Simulation summary

crystal	space group	system	theory	mean transverse strain ε_trans [%]
Pt3S2Se4	No. 164	-1.5% uniaxial strain along [11-20]	PBE+D3(BJ)	0.636